Relaxed structures from a DFT study of the reaction O-H* + SiH2Cl2 → O-SiH2Cl* + HCl (first ligand exchange) on hydroxylated wurtzite ZnO(10-10), with 3.0 terminal OH, 3.0 bridging OH and 3.0 H2O per nm²

They can include metastable forms and reference structures, such as a clean host or a free molecule. Learned potentials proposed many of the starting structures, and made any amorphous part.

A slab (Cl2H34O80SiZn64), relaxed in r2SCAN+rVV10 with the first 88 atoms held:
181
Lattice="12.9027 0 0 0 10.3924 0 0 0 30" pbc="T T F"
H 1.854 4.167 6.003
H 8.318 4.17 6.008
H 1.847 9.373 6
H 8.319 9.37 6.008
H 6.069 4.037 6.57
H 12.515 4.037 6.569
H 6.075 9.238 6.571
H 12.517 9.236 6.568
O 1.286 4.003 6.761
O 5.088 4.026 6.765
O 7.744 4.007 6.762
O 11.533 4.026 6.764
O 1.282 9.206 6.76
O 5.092 9.226 6.764
O 7.747 9.205 6.763
O 11.533 9.224 6.76
H 4.942 3.122 7.176
H 11.389 3.121 7.174
H 4.946 8.321 7.171
H 11.388 8.32 7.169
H 1.544 2.453 7.562
H 7.999 2.456 7.565
H 1.546 7.647 7.561
H 8.002 7.651 7.565
O 4.84 1.925 8.349
O 11.291 1.925 8.347
Zn 1.596 5.087 8.326
Zn 8.048 5.091 8.327
O 4.841 7.121 8.347
O 11.292 7.121 8.347
Zn 1.595 10.286 8.326
Zn 8.048 10.287 8.33
Zn 4.858 0.016 8.387
Zn 11.307 0.016 8.384
O 1.598 1.899 8.387
O 8.049 1.902 8.389
Zn 4.857 5.212 8.388
Zn 11.308 5.212 8.388
O 1.599 7.095 8.386
O 8.051 7.097 8.39
Zn 3.285 2.573 9.286
Zn 6.37 2.577 9.334
Zn 9.738 2.574 9.289
Zn 12.822 2.575 9.333
O 3.223 4.545 9.29
O 9.675 4.546 9.292
Zn 3.287 7.769 9.285
Zn 6.372 7.772 9.333
Zn 9.739 7.77 9.288
Zn 12.823 7.772 9.332
O 3.223 9.742 9.289
O 9.676 9.742 9.292
O 0.008 4.541 9.365
O 6.46 4.542 9.366
O 0.007 9.737 9.365
O 6.46 9.737 9.367
O 3.217 1.942 11.145
O 9.669 1.943 11.146
O 3.217 7.139 11.144
O 9.669 7.139 11.147
O 0 1.941 11.18
O 6.451 1.942 11.181
Zn 0.002 5.164 11.217
Zn 3.221 5.161 11.169
Zn 6.453 5.164 11.218
Zn 9.673 5.161 11.171
O 0 7.138 11.18
O 6.451 7.138 11.181
Zn 0.001 10.359 11.217
Zn 3.221 10.357 11.169
Zn 6.452 10.36 11.218
Zn 9.673 10.357 11.171
Zn 1.617 2.58 12.08
Zn 4.825 2.575 12.082
Zn 8.068 2.58 12.08
Zn 11.278 2.576 12.082
O 1.624 4.546 12.136
O 4.824 4.545 12.131
O 8.075 4.546 12.136
O 11.277 4.545 12.132
Zn 1.617 7.776 12.079
Zn 4.826 7.771 12.081
Zn 8.068 7.777 12.08
Zn 11.279 7.772 12.082
O 1.623 9.742 12.136
O 4.824 9.74 12.131
O 8.075 9.743 12.136
O 11.276 9.74 12.132
O 8.043 7.155 13.94
O 11.296 7.155 13.95
Zn 8.059 0 13.984
O 1.612 1.963 13.955
O 4.832 1.958 13.954
O 8.047 1.966 13.95
O 11.293 1.958 13.951
Zn 1.624 5.191 13.992
Zn 4.824 5.186 13.99
Zn 8.048 5.189 13.984
Zn 11.29 5.184 13.979
O 1.629 7.161 13.965
O 4.818 7.159 13.973
Zn 1.627 10.382 13.994
Zn 4.824 10.374 13.989
Zn 11.294 10.381 13.981
Zn 9.66 7.788 14.847
Zn 3.223 2.608 14.882
Zn 6.442 2.572 14.912
Zn 9.668 2.576 14.875
Zn 12.901 2.578 14.9
O 6.443 4.55 14.914
O 9.667 4.547 14.877
O 0.007 4.555 14.905
Zn 0.007 7.779 14.885
Zn 6.446 7.789 14.897
O 3.222 9.725 14.927
O 0.007 9.754 14.913
O 6.453 9.764 14.913
O 9.672 9.757 14.897
O 3.219 4.588 14.97
Zn 3.221 7.751 14.966
Zn 9.743 0.005 16.745
O 3.239 1.962 16.715
O 9.66 1.967 16.724
Zn 9.729 5.179 16.715
O 9.653 7.14 16.681
O 6.463 7.156 16.75
Zn 3.33 -0.001 16.766
Zn 6.405 0.001 16.775
Zn 12.815 0 16.768
O 6.452 1.974 16.79
O 12.874 1.965 16.772
Zn 3.291 5.184 16.85
Zn 6.389 5.187 16.762
Zn 12.833 5.181 16.755
O 0.012 7.152 16.756
O 3.194 7.158 16.884
Zn 11.248 7.828 17.604
Zn 1.617 2.431 17.724
Zn 4.828 2.624 17.727
Zn 11.266 2.633 17.72
O 1.587 4.463 17.685
O 8.068 4.518 17.686
O 11.273 4.543 17.693
Zn 8.073 7.683 17.748
O 4.868 9.74 17.717
O 8.077 9.697 17.685
O 11.277 9.725 17.709
O 1.611 9.776 17.671
Zn 8.073 2.511 17.768
O 4.859 4.543 17.769
Zn 1.576 7.802 17.764
Zn 4.87 7.842 17.757
H 8.155 5.086 18.5
H 8.122 10.246 18.512
H 1.667 10.287 18.525
H 1.45 4.639 18.639
H 11.191 5.665 18.779
H 11.178 0.538 18.926
H 5.096 5.668 18.898
H 4.749 0.543 18.956
O 11.119 6.586 19.223
O 1.961 1.432 19.318
O 8.375 1.416 19.32
O 11.022 1.442 19.319
O 4.585 1.45 19.337
O 5.339 6.576 19.283
O 8.509 6.628 19.301
H 10.038 1.449 19.514
H 3.593 1.452 19.516
H 10.153 6.642 19.504
O 0.845 7.131 19.54
H 12.81 6.827 19.578
H 7.889 6.729 20.029
H 4.712 6.798 19.992
H 7.812 1.573 20.082
H 1.452 1.689 20.093
H 3.012 5.662 20.182
Cl 3.162 8.349 20.425
Cl 0.649 4.537 20.702
Si 1.872 6.449 20.689
H 1.648 6.728 22.11

A slab (Cl2H34O80SiZn64), relaxed in r2SCAN+rVV10 with the first 88 atoms held:
181
Lattice="12.9027 0 0 0 10.3924 0 0 0 30" pbc="T T F"
H 1.854 4.167 6.003
H 8.318 4.17 6.008
H 1.847 9.373 6
H 8.319 9.37 6.008
H 6.069 4.037 6.57
H 12.515 4.037 6.569
H 6.075 9.238 6.571
H 12.517 9.236 6.568
O 1.286 4.003 6.761
O 5.088 4.026 6.765
O 7.744 4.007 6.762
O 11.533 4.026 6.764
O 1.282 9.206 6.76
O 5.092 9.226 6.764
O 7.747 9.205 6.763
O 11.533 9.224 6.76
H 4.942 3.122 7.176
H 11.389 3.121 7.174
H 4.946 8.321 7.171
H 11.388 8.32 7.169
H 1.544 2.453 7.562
H 7.999 2.456 7.565
H 1.546 7.647 7.561
H 8.002 7.651 7.565
O 4.84 1.925 8.349
O 11.291 1.925 8.347
Zn 1.596 5.087 8.326
Zn 8.048 5.091 8.327
O 4.841 7.121 8.347
O 11.292 7.121 8.347
Zn 1.595 10.286 8.326
Zn 8.048 10.287 8.33
Zn 4.858 0.016 8.387
Zn 11.307 0.016 8.384
O 1.598 1.899 8.387
O 8.049 1.902 8.389
Zn 4.857 5.212 8.388
Zn 11.308 5.212 8.388
O 1.599 7.095 8.386
O 8.051 7.097 8.39
Zn 3.285 2.573 9.286
Zn 6.37 2.577 9.334
Zn 9.738 2.574 9.289
Zn 12.822 2.575 9.333
O 3.223 4.545 9.29
O 9.675 4.546 9.292
Zn 3.287 7.769 9.285
Zn 6.372 7.772 9.333
Zn 9.739 7.77 9.288
Zn 12.823 7.772 9.332
O 3.223 9.742 9.289
O 9.676 9.742 9.292
O 0.008 4.541 9.365
O 6.46 4.542 9.366
O 0.007 9.737 9.365
O 6.46 9.737 9.367
O 3.217 1.942 11.145
O 9.669 1.943 11.146
O 3.217 7.139 11.144
O 9.669 7.139 11.147
O 0 1.941 11.18
O 6.451 1.942 11.181
Zn 0.002 5.164 11.217
Zn 3.221 5.161 11.169
Zn 6.453 5.164 11.218
Zn 9.673 5.161 11.171
O 0 7.138 11.18
O 6.451 7.138 11.181
Zn 0.001 10.359 11.217
Zn 3.221 10.357 11.169
Zn 6.452 10.36 11.218
Zn 9.673 10.357 11.171
Zn 1.617 2.58 12.08
Zn 4.825 2.575 12.082
Zn 8.068 2.58 12.08
Zn 11.278 2.576 12.082
O 1.624 4.546 12.136
O 4.824 4.545 12.131
O 8.075 4.546 12.136
O 11.277 4.545 12.132
Zn 1.617 7.776 12.079
Zn 4.826 7.771 12.081
Zn 8.068 7.777 12.08
Zn 11.279 7.772 12.082
O 1.623 9.742 12.136
O 4.824 9.74 12.131
O 8.075 9.743 12.136
O 11.276 9.74 12.132
O 8.042 7.155 13.94
O 11.296 7.155 13.95
Zn 8.06 0 13.984
O 1.612 1.963 13.954
O 4.833 1.958 13.954
O 8.047 1.966 13.95
O 11.293 1.958 13.951
Zn 1.625 5.191 13.992
Zn 4.824 5.186 13.99
Zn 8.048 5.189 13.984
Zn 11.291 5.183 13.979
O 1.629 7.161 13.965
O 4.818 7.159 13.974
Zn 1.628 10.382 13.994
Zn 4.825 10.374 13.989
Zn 11.294 10.381 13.981
Zn 9.66 7.788 14.847
Zn -0.001 2.578 14.899
Zn 3.223 2.608 14.882
Zn 6.443 2.572 14.912
Zn 9.668 2.576 14.875
O 6.443 4.549 14.914
O 9.667 4.547 14.877
O 0.007 4.555 14.905
Zn 0.008 7.78 14.885
Zn 6.446 7.789 14.898
O 3.222 9.724 14.927
O 0.007 9.754 14.912
O 6.453 9.764 14.913
O 9.672 9.757 14.897
O 3.219 4.588 14.97
Zn 3.221 7.751 14.967
Zn 9.743 0.005 16.745
O 3.24 1.962 16.715
O 9.66 1.967 16.724
Zn 9.73 5.179 16.715
O 9.653 7.141 16.681
Zn 6.405 0.001 16.775
Zn 12.815 0 16.767
O 6.453 1.974 16.791
O 12.874 1.964 16.772
Zn 6.389 5.187 16.762
Zn 12.834 5.182 16.755
O 0.013 7.152 16.756
O 6.463 7.156 16.751
Zn 3.33 10.391 16.766
Zn 3.291 5.184 16.85
O 3.193 7.158 16.884
Zn 11.249 7.827 17.605
Zn 1.617 2.43 17.723
Zn 4.828 2.623 17.727
Zn 11.265 2.632 17.719
O 1.586 4.462 17.685
O 8.068 4.517 17.686
O 11.273 4.543 17.692
Zn 8.073 7.684 17.749
O 4.868 9.739 17.717
O 8.078 9.697 17.685
O 11.277 9.724 17.709
O 1.61 9.776 17.669
Zn 8.073 2.511 17.769
O 4.859 4.542 17.768
Zn 1.576 7.802 17.766
Zn 4.868 7.841 17.76
H 8.155 5.083 18.5
H 8.123 10.247 18.512
H 1.667 10.288 18.524
H 1.449 4.637 18.639
H 11.191 5.664 18.778
H 11.18 0.537 18.925
H 5.098 5.664 18.895
H 4.748 0.542 18.954
O 11.118 6.585 19.223
O 1.96 1.43 19.317
O 4.585 1.449 19.337
O 8.376 1.414 19.319
O 11.024 1.441 19.319
O 5.341 6.572 19.283
O 8.515 6.629 19.301
H 10.041 1.448 19.513
H 3.592 1.451 19.515
H 10.149 6.641 19.5
O 0.839 7.127 19.539
H 12.803 6.825 19.578
H 7.9 6.731 20.033
H 4.713 6.792 19.992
H 7.815 1.572 20.083
H 1.452 1.687 20.092
H 3.01 5.662 20.176
Cl 3.158 8.35 20.411
Cl 0.649 4.535 20.705
Si 1.868 6.446 20.685
H 1.652 6.729 22.106

A slab (Cl2H34O80SiZn64), relaxed in r2SCAN+rVV10 with the first 88 atoms held:
181
Lattice="12.9027 0 0 0 10.3924 0 0 0 30" pbc="T T F"
H 1.854 4.167 6.003
H 8.318 4.17 6.008
H 1.847 9.373 6
H 8.319 9.37 6.008
H 6.069 4.037 6.57
H 12.515 4.037 6.569
H 6.075 9.238 6.571
H 12.517 9.236 6.568
O 1.286 4.003 6.761
O 5.088 4.026 6.765
O 7.744 4.007 6.762
O 11.533 4.026 6.764
O 1.282 9.206 6.76
O 5.092 9.226 6.764
O 7.747 9.205 6.763
O 11.533 9.224 6.76
H 4.942 3.122 7.176
H 11.389 3.121 7.174
H 4.946 8.321 7.171
H 11.388 8.32 7.169
H 1.544 2.453 7.562
H 7.999 2.456 7.565
H 1.546 7.647 7.561
H 8.002 7.651 7.565
O 4.84 1.925 8.349
O 11.291 1.925 8.347
Zn 1.596 5.087 8.326
Zn 8.048 5.091 8.327
O 4.841 7.121 8.347
O 11.292 7.121 8.347
Zn 1.595 10.286 8.326
Zn 8.048 10.287 8.33
Zn 4.858 0.016 8.387
Zn 11.307 0.016 8.384
O 1.598 1.899 8.387
O 8.049 1.902 8.389
Zn 4.857 5.212 8.388
Zn 11.308 5.212 8.388
O 1.599 7.095 8.386
O 8.051 7.097 8.39
Zn 3.285 2.573 9.286
Zn 6.37 2.577 9.334
Zn 9.738 2.574 9.289
Zn 12.822 2.575 9.333
O 3.223 4.545 9.29
O 9.675 4.546 9.292
Zn 3.287 7.769 9.285
Zn 6.372 7.772 9.333
Zn 9.739 7.77 9.288
Zn 12.823 7.772 9.332
O 3.223 9.742 9.289
O 9.676 9.742 9.292
O 0.008 4.541 9.365
O 6.46 4.542 9.366
O 0.007 9.737 9.365
O 6.46 9.737 9.367
O 3.217 1.942 11.145
O 9.669 1.943 11.146
O 3.217 7.139 11.144
O 9.669 7.139 11.147
O 0 1.941 11.18
O 6.451 1.942 11.181
Zn 0.002 5.164 11.217
Zn 3.221 5.161 11.169
Zn 6.453 5.164 11.218
Zn 9.673 5.161 11.171
O 0 7.138 11.18
O 6.451 7.138 11.181
Zn 0.001 10.359 11.217
Zn 3.221 10.357 11.169
Zn 6.452 10.36 11.218
Zn 9.673 10.357 11.171
Zn 1.617 2.58 12.08
Zn 4.825 2.575 12.082
Zn 8.068 2.58 12.08
Zn 11.278 2.576 12.082
O 1.624 4.546 12.136
O 4.824 4.545 12.131
O 8.075 4.546 12.136
O 11.277 4.545 12.132
Zn 1.617 7.776 12.079
Zn 4.826 7.771 12.081
Zn 8.068 7.777 12.08
Zn 11.279 7.772 12.082
O 1.623 9.742 12.136
O 4.824 9.74 12.131
O 8.075 9.743 12.136
O 11.276 9.74 12.132
O 8.051 1.968 13.949
O 8.038 7.164 13.948
Zn 8.062 0.001 13.981
O 1.609 1.96 13.953
O 4.832 1.957 13.95
O 11.292 1.962 13.951
Zn 1.626 5.194 13.992
Zn 4.819 5.183 13.99
Zn 8.048 5.199 13.979
Zn 11.291 5.188 13.978
O 1.634 7.163 13.971
O 4.819 7.154 13.971
O 11.295 7.159 13.955
Zn 1.63 10.377 13.997
Zn 4.822 10.372 13.987
Zn 11.295 10.384 13.977
Zn 0.001 2.584 14.897
Zn 3.222 2.604 14.881
Zn 6.441 2.574 14.903
Zn 9.669 2.587 14.867
O 0.004 4.561 14.91
O 6.448 4.552 14.908
O 9.665 4.559 14.885
Zn 0.013 7.78 14.89
Zn 6.43 7.788 14.915
Zn 9.659 7.791 14.851
O 3.224 9.714 14.921
O 0.003 9.754 14.909
O 6.455 9.762 14.897
O 9.675 9.76 14.897
O 3.216 4.583 14.969
Zn 3.233 7.74 14.987
Zn 9.757 0.024 16.736
O 3.238 1.936 16.703
O 9.668 1.986 16.721
Zn 6.367 5.216 16.74
Zn 9.723 5.191 16.718
O 9.646 7.151 16.699
Zn 12.806 0.01 16.758
O 6.455 1.959 16.772
O 12.867 1.975 16.77
Zn 12.841 5.188 16.76
O 0.014 7.158 16.767
O 6.442 7.176 16.773
Zn 3.344 10.363 16.766
Zn 6.396 10.376 16.757
Zn 3.293 5.179 16.857
O 3.209 7.148 16.899
Zn 11.259 7.837 17.614
O 1.597 9.792 17.639
Zn 1.624 2.418 17.715
Zn 8.062 2.494 17.743
Zn 4.825 2.594 17.712
Zn 11.27 2.645 17.72
O 1.583 4.45 17.68
O 4.867 4.503 17.732
O 8.059 4.522 17.698
O 11.268 4.561 17.703
Zn 8.066 7.742 17.714
O 4.884 9.715 17.71
O 8.09 9.74 17.674
O 11.275 9.733 17.717
Zn 1.592 7.818 17.771
Zn 4.828 7.809 17.936
H 1.661 10.287 18.502
H 8.125 10.292 18.501
H 1.473 4.62 18.639
H 8.104 4.983 18.559
H 11.159 5.645 18.751
H 4.755 0.514 18.933
H 11.177 0.553 18.93
H 5.229 5.573 18.903
O 11.075 6.567 19.22
O 1.968 1.429 19.312
O 4.597 1.422 19.322
O 8.37 1.436 19.322
O 11.02 1.457 19.322
O 5.479 6.449 19.334
H 6.46 6.458 19.409
O 8.277 6.774 19.387
H 3.606 1.429 19.507
H 10.037 1.466 19.516
H 10.126 6.624 19.49
H 12.858 6.766 19.635
O 0.858 7.135 19.553
H 3.109 5.706 19.887
H 7.789 1.591 20.071
H 1.473 1.698 20.091
Cl 3.224 8.404 20.071
H 8.167 7.271 20.204
Si 2.042 6.465 20.556
Cl 0.823 4.561 20.753
H 2.023 6.767 21.989

A slab (Cl2H34O80SiZn64), relaxed in r2SCAN+rVV10 with the first 88 atoms held:
181
Lattice="12.9027 0 0 0 10.3924 0 0 0 30" pbc="T T F"
H 1.854 4.167 6.003
H 8.318 4.17 6.008
H 1.847 9.373 6
H 8.319 9.37 6.009
H 6.069 4.037 6.57
H 12.515 4.037 6.569
H 6.075 9.238 6.571
H 12.516 9.236 6.568
O 1.286 4.004 6.761
O 5.088 4.026 6.765
O 7.744 4.007 6.762
O 11.533 4.026 6.764
O 1.282 9.206 6.76
O 5.092 9.226 6.764
O 7.748 9.205 6.763
O 11.533 9.224 6.76
H 4.942 3.122 7.176
H 11.389 3.121 7.174
H 4.946 8.321 7.171
H 11.388 8.32 7.169
H 1.544 2.453 7.562
H 7.999 2.456 7.565
H 1.546 7.647 7.561
H 8.002 7.651 7.565
O 4.84 1.925 8.349
O 11.291 1.925 8.347
Zn 1.596 5.087 8.326
Zn 8.048 5.091 8.327
O 4.842 7.121 8.347
O 11.292 7.121 8.347
Zn 1.596 10.286 8.326
Zn 8.048 10.287 8.33
Zn 4.858 0.016 8.388
Zn 11.308 0.016 8.384
O 1.598 1.9 8.387
O 8.049 1.902 8.39
Zn 4.858 5.212 8.388
Zn 11.308 5.212 8.388
O 1.599 7.095 8.386
O 8.051 7.097 8.39
Zn 3.285 2.573 9.286
Zn 6.37 2.577 9.334
Zn 9.738 2.574 9.288
Zn 12.822 2.575 9.333
O 3.223 4.545 9.29
O 9.675 4.546 9.292
Zn 3.287 7.769 9.285
Zn 6.372 7.772 9.333
Zn 9.739 7.77 9.288
Zn 12.823 7.772 9.332
O 3.223 9.742 9.289
O 9.676 9.742 9.292
O 0.008 4.541 9.365
O 6.46 4.542 9.366
O 0.007 9.737 9.365
O 6.46 9.737 9.367
O 3.217 1.942 11.145
O 9.669 1.943 11.146
O 3.217 7.139 11.144
O 9.669 7.139 11.147
O 0 1.941 11.18
O 6.451 1.942 11.182
Zn 0.002 5.164 11.217
Zn 3.221 5.161 11.169
Zn 6.453 5.164 11.218
Zn 9.673 5.161 11.171
O 0 7.138 11.18
O 6.451 7.138 11.181
Zn 0.001 10.359 11.217
Zn 3.221 10.357 11.169
Zn 6.452 10.36 11.218
Zn 9.673 10.357 11.171
Zn 1.617 2.58 12.08
Zn 4.825 2.576 12.082
Zn 8.068 2.58 12.08
Zn 11.278 2.576 12.082
O 1.624 4.546 12.136
O 4.824 4.545 12.131
O 8.075 4.546 12.136
O 11.277 4.545 12.132
Zn 1.617 7.776 12.079
Zn 4.826 7.771 12.081
Zn 8.068 7.777 12.08
Zn 11.279 7.772 12.082
O 1.624 9.742 12.136
O 4.824 9.74 12.131
O 8.075 9.743 12.136
O 11.276 9.74 12.132
O 1.597 1.962 13.952
O 4.844 1.96 13.958
O 8.048 1.962 13.953
O 11.292 1.959 13.956
Zn 1.605 5.192 13.987
Zn 4.842 5.183 13.984
Zn 8.06 5.19 13.989
Zn 11.292 5.184 13.984
O 1.597 7.16 13.952
O 4.843 7.156 13.956
O 8.049 7.16 13.952
O 11.295 7.157 13.957
Zn 1.608 10.386 13.988
Zn 4.843 10.38 13.984
Zn 8.059 10.386 13.99
Zn 11.291 10.379 13.985
Zn 3.216 2.583 14.874
Zn 6.451 2.58 14.92
Zn 9.667 2.582 14.878
Zn 12.898 2.58 14.913
O 0.002 4.558 14.928
O 3.219 4.555 14.896
O 6.454 4.557 14.925
O 9.674 4.555 14.901
Zn 3.217 7.781 14.874
Zn 6.45 7.777 14.916
Zn 9.668 7.78 14.878
Zn 12.9 7.776 14.918
O 0.002 9.753 14.926
O 3.223 9.754 14.903
O 6.453 9.755 14.932
O 9.672 9.752 14.905
O 3.206 1.958 16.723
O 9.657 1.958 16.725
Zn 3.293 5.198 16.737
Zn 9.753 5.191 16.748
O 3.211 7.162 16.723
O 9.662 7.156 16.724
Zn 3.3 10.385 16.748
O 6.447 1.965 16.8
O 12.894 1.962 16.789
Zn 6.39 5.188 16.785
Zn 12.831 5.188 16.786
O 6.448 7.162 16.793
O 12.899 7.16 16.796
Zn 6.387 10.384 16.793
Zn 9.749 10.386 16.753
Zn 12.832 10.381 16.784
Zn 1.614 2.512 17.749
Zn 4.813 2.634 17.692
Zn 11.262 2.63 17.7
O 1.619 4.516 17.689
O 4.827 4.543 17.711
O 8.074 4.513 17.684
O 11.284 4.539 17.733
Zn 4.818 7.834 17.698
Zn 11.265 7.826 17.704
O 1.618 9.707 17.691
O 4.832 9.744 17.743
O 8.07 9.708 17.697
O 11.284 9.735 17.732
Zn 8.072 2.511 17.775
Zn 1.622 7.699 17.765
Zn 8.073 7.701 17.767
H 1.673 5.07 18.514
H 8.123 5.072 18.507
H 1.663 10.26 18.514
H 8.123 10.263 18.522
H 4.72 0.541 18.917
H 11.192 0.541 18.912
H 4.738 5.735 18.867
H 11.183 5.736 18.915
O 1.913 1.43 19.322
O 4.536 1.445 19.318
O 8.398 1.411 19.323
O 11.044 1.445 19.321
O 1.947 6.61 19.325
O 4.596 6.628 19.306
O 8.385 6.606 19.319
O 11.036 6.64 19.324
H 3.541 1.435 19.476
H 10.059 1.452 19.511
H 3.613 6.642 19.502
H 10.054 6.648 19.52
H 1.331 1.582 20.072
H 7.849 1.611 20.088
H 7.795 6.728 20.068
H 1.399 6.775 20.097
H 3.644 3.906 20.174
Cl 6.478 3.934 20.765
Si 4.515 3.771 21.353
H 4.35 2.505 22.082
Cl 4.079 5.303 22.634

A slab (ClH33O80SiZn64), relaxed in r2SCAN+rVV10 with the first 88 atoms held:
179
Lattice="12.9027 0 0 0 10.3924 0 0 0 30" pbc="T T F"
H 1.854 4.167 6.003
H 8.318 4.17 6.008
H 1.847 9.373 6
H 8.319 9.37 6.008
H 6.069 4.037 6.57
H 12.515 4.037 6.569
H 6.075 9.238 6.571
H 12.517 9.236 6.568
O 1.286 4.003 6.761
O 5.088 4.026 6.765
O 7.744 4.007 6.762
O 11.533 4.026 6.764
O 1.282 9.206 6.76
O 5.092 9.226 6.764
O 7.747 9.205 6.763
O 11.533 9.224 6.76
H 4.942 3.122 7.176
H 11.389 3.121 7.174
H 4.946 8.321 7.171
H 11.388 8.32 7.169
H 1.544 2.453 7.562
H 7.999 2.456 7.565
H 1.546 7.647 7.561
H 8.002 7.651 7.565
O 4.84 1.925 8.349
O 11.291 1.925 8.347
Zn 1.596 5.087 8.326
Zn 8.048 5.091 8.327
O 4.841 7.121 8.347
O 11.292 7.121 8.347
Zn 1.595 10.286 8.326
Zn 8.048 10.287 8.33
Zn 4.858 0.016 8.387
Zn 11.307 0.016 8.384
O 1.598 1.899 8.387
O 8.049 1.902 8.389
Zn 4.857 5.212 8.388
Zn 11.308 5.212 8.388
O 1.599 7.095 8.386
O 8.051 7.097 8.39
Zn 3.285 2.573 9.286
Zn 6.37 2.577 9.334
Zn 9.738 2.574 9.289
Zn 12.822 2.575 9.333
O 3.223 4.545 9.29
O 9.675 4.546 9.292
Zn 3.287 7.769 9.285
Zn 6.372 7.772 9.333
Zn 9.739 7.77 9.288
Zn 12.823 7.772 9.332
O 3.223 9.742 9.289
O 9.676 9.742 9.292
O 0.008 4.541 9.365
O 6.46 4.542 9.366
O 0.007 9.737 9.365
O 6.46 9.737 9.367
O 3.217 1.942 11.145
O 9.669 1.943 11.146
O 3.217 7.139 11.144
O 9.669 7.139 11.147
O 0 1.941 11.18
O 6.451 1.942 11.181
Zn 0.002 5.164 11.217
Zn 3.221 5.161 11.169
Zn 6.453 5.164 11.218
Zn 9.673 5.161 11.171
O 0 7.138 11.18
O 6.451 7.138 11.181
Zn 0.001 10.359 11.217
Zn 3.221 10.357 11.169
Zn 6.452 10.36 11.218
Zn 9.673 10.357 11.171
Zn 1.617 2.58 12.08
Zn 4.825 2.575 12.082
Zn 8.068 2.58 12.08
Zn 11.278 2.576 12.082
O 1.624 4.546 12.136
O 4.824 4.545 12.131
O 8.075 4.546 12.136
O 11.277 4.545 12.132
Zn 1.617 7.776 12.079
Zn 4.826 7.771 12.081
Zn 8.068 7.777 12.08
Zn 11.279 7.772 12.082
O 1.623 9.742 12.136
O 4.824 9.74 12.131
O 8.075 9.743 12.136
O 11.276 9.74 12.132
O 8.053 7.158 13.948
O 1.597 1.963 13.953
O 4.842 1.961 13.955
O 8.05 1.964 13.952
O 11.293 1.957 13.955
Zn 1.608 5.19 13.99
Zn 4.838 5.184 13.984
Zn 8.058 5.189 13.989
Zn 11.291 5.183 13.984
O 1.597 7.159 13.956
O 4.839 7.156 13.956
O 11.3 7.156 13.96
Zn 1.607 10.386 13.99
Zn 4.839 10.381 13.983
Zn 8.062 10.389 13.988
Zn 11.294 10.377 13.985
Zn 3.218 2.589 14.872
Zn 6.449 2.58 14.913
Zn 9.669 2.581 14.88
Zn 12.896 2.581 14.913
O 0.002 4.56 14.93
O 3.22 4.563 14.913
O 6.45 4.557 14.924
O 9.671 4.554 14.899
Zn 0 7.769 14.93
Zn 3.216 7.778 14.88
Zn 6.452 7.781 14.902
Zn 9.67 7.78 14.873
O 0.003 9.746 14.928
O 3.221 9.749 14.901
O 6.454 9.758 14.924
O 9.673 9.752 14.902
O 3.221 1.958 16.714
O 9.66 1.957 16.726
Zn 9.743 5.189 16.746
O 3.212 7.163 16.737
O 9.66 7.153 16.718
Zn 3.307 10.388 16.746
Zn 9.751 10.387 16.75
Zn 6.389 0.003 16.782
O 6.447 1.974 16.792
O 12.883 1.954 16.785
Zn 3.305 5.202 16.76
Zn 6.384 5.185 16.782
Zn 12.817 5.183 16.789
O 0.008 7.155 16.82
O 6.454 7.156 16.772
Zn 12.826 10.375 16.787
Zn 1.615 2.463 17.735
Zn 4.816 2.638 17.703
Zn 11.263 2.629 17.714
O 1.621 4.486 17.662
O 4.833 4.549 17.742
O 8.065 4.513 17.691
O 11.272 4.534 17.724
Zn 4.838 7.843 17.677
Zn 11.258 7.821 17.711
O 1.621 9.729 17.686
O 4.84 9.746 17.728
O 8.069 9.711 17.689
O 11.28 9.727 17.732
Zn 8.073 2.509 17.766
Zn 1.628 7.721 17.765
Zn 8.07 7.707 17.751
H 8.11 5.075 18.512
H 1.668 10.269 18.519
H 8.119 10.266 18.514
H 1.607 4.839 18.569
H 11.181 0.535 18.921
H 4.735 0.555 18.922
H 4.77 5.747 18.895
H 11.152 5.732 18.938
O 1.941 1.435 19.326
O 8.376 1.415 19.322
O 11.031 1.439 19.325
O 4.584 1.459 19.324
O 8.346 6.613 19.313
O 10.985 6.642 19.317
O 4.678 6.659 19.309
H 10.05 1.449 19.52
H 3.598 1.47 19.512
H 10 6.648 19.505
H 3.716 6.733 19.536
O 1.997 6.93 19.481
H 7.81 1.577 20.081
H 1.397 1.654 20.088
H 7.766 6.776 20.062
Cl 0.472 4.66 20.756
Si 1.254 6.604 20.862
H 0.111 7.488 21.166
H 2.217 6.553 21.985
